Computed values

alpha-quartz SiO2 (P3_221, No. 154), tin on the silicon site, charge 0, atom: Si with 4 O at 1.61 to 1.62 Å, 3.2 Å from the defect | r2SCAN ΔSCF (remark: such values missed their lab check; the frozen core may make Si's shifts 10 to 20% too large) | ΔBE(Si 2p) vs. defect-free bulk -0.25 eV | Si 2p initial-state CLS vs. defect-free bulk -0.16 eV | final-state relaxation contribution to the Si 2p BE shift from the perfect-lattice value -0.09 eV
gas-phase reaction SiHFCl⁻ → SiHF⁻ + Cl | ωB97M-V//ωB97X-D3(BJ) (remark: not checked against measurements) | ΔE_diss(0 K) 4.81 eV
diamond cubic Si (Fd-3m), As on Si's site next to Pt on Si's site, charge -1, spin 1, about C3v symmetry, nucleus: Pt with 3 Si at 2.31 Å and 1 As at 2.42 Å, part of the defect and with the most spin | DD-PBE0 on HSE06 geometries (remark: transition-metal guests' couplings missed their lab check; the ground state is unsure; sensitive to the k-mesh; the orbital term is left out, and may be large) | axial component (A∥ − A_iso)/2 of the ¹⁹⁵Pt hyperfine tensor -126 MHz
Ga,Sc-codoped polar orthorhombic (Pca2_1) ZrO2 with Ga on 3.12% and Sc on 3.12% of the cation sites and compensating vacancies on 1.56% of the O sites, fully relaxed, one Zr30GaScO63 SQS, lowest unconstrained polarization switching pathway found for 32 f.u. | HSE06 on r2SCAN+rVV10 geometries | calculated Eg (at the transition state) 5.24 eV
aqueous cleavage of the Sn-O bond of Sn(OH)3-OIn(OH)2(H2O) (a cluster model of an oxide of In, Ga, Zn or Sn, such as IGZO or ITO) by HF, 3 additional explicit water molecules, 1 M etchant, pathway in which the metal first binds the incoming group | ωB97M-V/C-PCM//B3LYP-D4 (remark: this method missed its lab check; the metal has fewer neighbors than in many solids, so may react far more easily than its film; the metal may hold too few waters; ωB97M-V's barriers on metals are below measured ones; forms with a further bridge, which can be much lower, were left out) | ΔG‡(25 °C, largest rise from reactants or any earlier minimum) 57.6 kJ mol⁻¹ | log10(k_Eyring/s⁻¹) per bond at 25 °C with 1 mol/L etchant 2.7
amorphous-phase Al3O3N, reaction Al-N + H2O → Al-OH + H-N of one molecule with one Al-N bond, for a representative 1.78 Å bond between the Al under attack (bound to 2 O, 2 N) and the leaving-group N (bound to 4 Al, at 94°, 110° and 116° to the bond) | r2SCAN on r2SCAN+rVV10 geometries (remark: not checked against measurements; a learned potential made the glass; other bonds change too; the search is unsure in glasses with a metal) | E(pre-reaction complex) − E(empty glass) − E(free molecule) 0.61 eV
Hf0.5Zr0.5O2 (Pca2₁), (001)-oriented film, ε = +1% (biaxial), one Hf16Zr16O64 special quasirandom structure, monodomain, x1 along the long cell axis, x3 along P referenced to fluorite | PBEsol (remark: not checked against measurements) | out-of-plane d33,f of a substrate-clamped film -4.87 pm/V
Ru(0001) with one hcp-bound O atom per four top-layer Ru atoms (2×2 periodicity), O atom (bonded to H and C, and to Ru of the surface; donating an H bond to O) of intact adsorbed EtOH, 0.99 nm⁻² coverage | r2SCAN ΔSCF on r2SCAN+rVV10 geometries | O 1s core-level binding energy relative to EF (calibrated against one experimental peak) 533.07 eV
4H-SiC (P6_3mc, No. 186), vanadium on the silicon site, 4H, site Si_k, q = -1, 2S = 2, n_def = 1 × 10²⁰ cm⁻³, no phonon-carrier scattering | r2SCAN + T-matrix and Boltzmann transport (remark: this method missed its lab check on dopants that give free carriers; the defect's scattering is probably a little low; leaves out scattering by the defect's spin or reorientation) | mean defect scattering rate of 2 THz phonons 0.21 ns⁻¹ | mean defect scattering rate of 3 THz phonons 1.5 ns⁻¹ | mean defect scattering rate of 4 THz phonons 10 ns⁻¹ | mean defect scattering rate of 6 THz phonons 210 ns⁻¹ | mean defect scattering rate of 8 THz phonons 93 ns⁻¹ | mean defect scattering rate of 12 THz phonons 67 ns⁻¹
the 180° domain wall on (010) in polar orthorhombic (Pca21) ZrO2, with the tetragonal pattern kept and the polar layers in register, at +1% biaxial strain across the polar axis | r²SCAN (remark: not checked against measurements) | σDW 256.9 mJ/m² | Eb for whole-wall migration by one step, oxygen staying within its cation tetrahedron 16.6 mJ/m² | ΔP across the domain wall with O confined to its cation tetrahedron 94.6 μC cm⁻²
W(110) (clean surface), Hf(NO3)4 adsorbed on a full inhibitor layer of bis(dimethylamino)dimethylsilane (bound by SiMe2(NMe2)2 → SiC4H12N* + C2H6N*; 1.3 per nm²), 1.48 nm² supercell | optB88-vdW//r2SCAN+rVV10 (remark: not checked against measurements; the adsorbed precursor is ionized, so this holds only at about one per cell) | E_ads of the molecule (negative = bound) -1.14 eV
amorphous In-Zn oxide (In:Zn = 1:5), O atom (bonded to 1 In and 3 Zn at 2.00 to 2.16 Å), defect-free, quenched sample 1 | r²SCAN (remark: such values missed their lab check; a learned potential made the glass) | ¹⁷O QCC (C_Q) 1.98 MHz | asymmetry parameter η of the electric field gradient tensor 0.60
AlH(CH3)Cl* → AlH(CH3)* + Cl* on Al/Ir-terminated IrAl(110) | rev-vdW-DF2 | dTS(Al-Cl), breaking bond 2.75 Å | absolute value of the transition-state imaginary frequency, frozen slab 89 cm^-1 | total net Bader charge of the adsorbed species in the TS geometry 0.42 e | E_ZPE(TS) − E_ZPE(IS) -0.01 eV
In2O3 with an amorphous structure, O vacancy holding one H (charge 0; as H on metal; the missing O was bonded to 3 In; nearest metals In at 2.1 Å, In at 2.5 Å, In at 2.5 Å, In at 3.3 Å and In at 3.6 Å) | LAK on r2SCAN geometries (remark: not checked against measurements; a learned potential made the glass; it may ionize in a larger cell; this form is never the stable one in HSE06) | In, Ga and H hyperfine-induced ESR width (SD of the full spectrum about its centre) 554.9 mT | standard deviation of the complete electron paramagnetic resonance line shape from hyperfine coupling to all indium, gallium and hydrogen nuclei but the single largest contributor 44.4 mT | PR_spin (fraction of cell, ≈180 atoms) 0.031
tetragonal SrTiO3 (I4/mcm), vacancy of Sr next to interstitial H, charge 0, spin 1/2, about C1 symmetry, nucleus: O with 2 Ti at 1.88 to 1.98 Å and 3 Sr at 2.70 to 2.78 Å, 2.76 Å from the atom with the most spin | r2SCAN on HSE06 geometries (remark: this charge is never the stable one; some of the distortion may be the host's own; in a test radical the isotropic part was over 25% off the all-electron value) | ¹⁷O isotropic hyperfine coupling constant -8.95 MHz | b(¹⁷O) in A∥ = a + 2b -9.33 MHz
InGaZnO4 in a low-density amorphous state at 5.24 g/cm³, O atom (bonded to 4 In; 3.52 Å from the defect) at interstitial H (charge +1; as a hydroxyl; nearest metals Zn at 2.4 Å, Zn at 2.4 Å, In at 2.7 Å, In at 2.7 Å and In at 2.7 Å) | LAK on r2SCAN geometries (remark: such values missed their lab check; a learned potential made the glass; the sign means little, as η is near 1) | ¹⁷O QCC (C_Q) -1.61 MHz
hydrogenated amorphous silicon carbide (SiC:H) with 42% H (modelled as Si40C44H60), reaction Si-C + H2O → Si-OH + H-C of one molecule with one Si-C bond, at one 1.9 Å bond picked as typical, with the attacked Si bonded to 4 C, and the leaving C to 2 H and 2 Si at angles of 106°, 108° and 109° to the bond | r2SCAN+rVV10 (remark: not checked against measurements; the glass is a bond-switching model) | E(pre-reaction complex) − E(empty glass) − E(free molecule) -0.29 eV
intermetallic CoAl (Pm-3m, No. 221), interstitial oxygen diffusion, O surrounded by 2 Al and 4 Co at the rate-determining saddle point for three-dimensional diffusion | r²SCAN (remark: run without spin, though r2SCAN would give the crystal moments) | partial charge on oxygen from Bader analysis -1.52 e | QTAIM atomic basin volume of O 8.9 Å^3
gas-phase reaction Al(CH3CH2CH2CH2)(CH3)2 → Al(CH3)2 + CH3CH2CH2CH2 | optB88-vdW//PBE0-D3(BJ) (remark: not checked against measurements) | molar reaction enthalpy at 298 K 307.0 kJ mol⁻¹
gaseous Ir(C2H4)(CO), name: carbonyl(ethylene)iridium | ωB97M-V without VV10//ωB97X-D3(BJ) (remark: not checked against measurements) | static isotropic electronic polarizability α_iso 12.6 Å^3
gas-phase reaction TaCl4Br → TaCl4 + Br | a collision-limit estimate on ωB97M-V//PBE0-D3(BJ) (remark: not checked against measurements) | upper bound on log10(k∞/s⁻¹) at 200 °C -12.0 | upper bound on log10(k∞/s⁻¹) at 300 °C -7.0 | upper bound on log10(k∞/s⁻¹) at 400 °C -3.5
β-Si3N4 (P63/m), interstitial N, charge +2, spin 1/2, about Cs symmetry, nucleus: Si with 4 N at 1.67 to 1.74 Å, 1.74 Å from the atom with the most spin | HSE06 | spin-up minus spin-down electron count in the atom's Voronoi cell -0.002 electrons | s-projected spin magnetization within the atom's PAW sphere -0.001 electrons | PAW-sphere p spin population of the atom -0.005 electrons
isolated slab with 8 metal-atom layers built from bulk ferroelectric Pca21 Hf0.5Zr0.5O2 in the (101) orientation, [001] polar axis, layer-by-layer Hf/Zr ordering, biaxial strain ε = +3%, adsorbate-free | one-shot HSE06 on r2SCAN+rVV10 orbitals and geometries (remark: not checked against measurements; it may have no barrier to the lower form; only metastable; the k-mesh can miss a band edge) | electron affinity (EA) based on the bulk conduction band edge, on the face with positive polarisation charge 0.94 eV | electron affinity E_vac − EC (bulk EC, surface with negative bound polarization charge) 2.02 eV
180° ferroelectric domain wall lying in the (10-10) plane of wurtzite Al0.926Sc0.037Y0.037N, zigzag IDB* wall, 1 random configuration, cell size 216 sites | HSE06 on r2SCAN+rVV10 geometries (remark: not checked against measurements) | σDW 209 mJ/m² | mean barrier for sideways motion of the flat domain wall by one step 518 mJ/m²